Simulation summary

When CaCuIn3 (Pnma) is calculated with r²SCAN, the ρλ along the worst axis is 61.9 ×10⁻¹⁶ Ω m².
We ran r²SCAN on Zr2Be2Tl (Cmmm) and found that its ρλ along the worst axis is 28.6 ×10⁻¹⁶ Ω m².
We ran r²SCAN+rVV10 on AuSiTe (Pnma) and found that its ρλ along the worst axis is 200 ×10⁻¹⁶ Ω m².
We ran r²SCAN on Sc2MnFe3 (P63/mmc) and found that its ρλ along the worst axis is 36.9 ×10⁻¹⁶ Ω m².
We ran r²SCAN on NbPd2Zn3 (P4/mmm) and found that its ρλ along the worst axis is 20.4 ×10⁻¹⁶ Ω m².
We ran r²SCAN on Ta3WIr4 (Pmmm) and found that its ρλ along the worst axis is 11.4 ×10⁻¹⁶ Ω m².
We ran r²SCAN on Ag2GaSn (P4/mmm) and found that its ρλ along the worst axis is 10.8 ×10⁻¹⁶ Ω m².
We ran r²SCAN on Sc2Ru2Ga (P4/mbm) and found that its ρλ along the worst axis is 40.0 ×10⁻¹⁶ Ω m².
When Sc8CoPd2 (C2/m) is calculated with r²SCAN, the ρλ along the worst axis is 37.7 ×10⁻¹⁶ Ω m² and the degree of transport spin polarisation is -22 %.
When CaLa2Ni9 (R3m) is calculated with r²SCAN, the ρλ along the worst axis is 25.5 ×10⁻¹⁶ Ω m² and the degree of transport spin polarisation is 2 %.
We ran r²SCAN on LaNi2Al2 (P4/nmm) and found that its ρλ along the worst axis is 30.3 ×10⁻¹⁶ Ω m².
We ran r²SCAN on Ta3VRu2 (Cmmm) and found that its ρλ along the worst axis is 21.8 ×10⁻¹⁶ Ω m².
When Ca2Pd5Bi (I4mm) is calculated with r²SCAN, the ρλ along the worst axis is 16.9 ×10⁻¹⁶ Ω m².
When Pt2FeAl (Pmmn) is calculated with r²SCAN, the ρλ along the worst axis is 29.7 ×10⁻¹⁶ Ω m².
When Ba2NiCu2 (R-3m) is calculated with r²SCAN+rVV10, the ρλ along the worst axis is 26.1 ×10⁻¹⁶ Ω m².
We ran r²SCAN on Sc2HfZr6 (C2/m) and found that its ρλ along the worst axis is 25.4 ×10⁻¹⁶ Ω m².
We ran r²SCAN on Nb2MoRu (P4/mmm) and found that its ρλ along the worst axis is 13.5 ×10⁻¹⁶ Ω m².
We ran r²SCAN on Tb2MgGe2 (P4/mbm) and found that its ρλ along the worst axis is 47.4 ×10⁻¹⁶ Ω m².
When MgPdIn4 (I4/mcm) is calculated with r²SCAN, the ρλ along the worst axis is 20.1 ×10⁻¹⁶ Ω m².
We ran r²SCAN on Y2Ag4Al3 (Fmmm) and found that its ρλ along the worst axis is 21.9 ×10⁻¹⁶ Ω m².
We ran r²SCAN+rVV10 on AuSb2Te (R-3m) and found that its ρλ along the worst axis is 8.99 ×10⁻¹⁶ Ω m².
When La4Se3 (R-3m) is calculated with r²SCAN+rVV10, the ρλ along the worst axis is 121 ×10⁻¹⁶ Ω m².
We ran r²SCAN on MgRh5Al6 (Immm) and found that its ρλ along the worst axis is 25.7 ×10⁻¹⁶ Ω m².
We ran r²SCAN on Cu2Au8Al3 (Cmmm) and found that its ρλ along the worst axis is 16.8 ×10⁻¹⁶ Ω m².
We ran r²SCAN on FeNp2N3 (Immm) and found that its ρλ along the worst axis is 28.9 ×10⁻¹⁶ Ω m² and its degree of transport spin polarisation is -25 %.
We ran r²SCAN on CaZrFe4Si4 (P4/mmm) and found that its ρλ along the worst axis is 25.4 ×10⁻¹⁶ Ω m² and its degree of transport spin polarisation is 68 %.
We ran r²SCAN on BaAlV2O8 (P-3m1) and found that its ρλ along the worst axis is 141 ×10⁻¹⁶ Ω m² and its degree of transport spin polarisation is -100 %.
We ran r²SCAN on Rh4Pt3 (Imm2) and found that its ρλ along the worst axis is 6.65 ×10⁻¹⁶ Ω m².
We ran r²SCAN on YMg6Ag6 (Immm) and found that its ρλ along the worst axis is 15.9 ×10⁻¹⁶ Ω m².
We ran r²SCAN on SrRuPdSn2 (P4/nmm) and found that its ρλ along the worst axis is 30.4 ×10⁻¹⁶ Ω m².
When BaCa2Au2 (Cmc21) is calculated with r²SCAN, the ρλ along the worst axis is 34.3 ×10⁻¹⁶ Ω m².
We ran r²SCAN on NiRu2Al3 (Cmmm) and found that its ρλ along the worst axis is 20.5 ×10⁻¹⁶ Ω m².